r2SCAN+rVV10 gives C18H24N2O4Pd in P-1 a nearest neighbours (H–C) of 1.08 Å, a nearest neighbours (C–O) of 1.24 Å, a nearest neighbours (N–C) of 1.35 Å and a nearest neighbours (Pd–O) of 2.03 Å.
r2SCAN predicts that BaSrCu10 in Pmmm has a nearest neighbours (Cu–Cu) of 2.48 Å, a nearest neighbours (Sr–Cu) of 3.03 Å and a nearest neighbours (Ba–Cu) of 3.09 Å.